Simulation summary

CuGa2AsTe2 in I-4m2, at T = 600 K by r2SCAN+rVV10 -> lattice thermal conductivity (a) 7.0 W/(m K), lattice thermal conductivity (b) 7.0 W/(m K), lattice thermal conductivity (c) 4.4 W/(m K)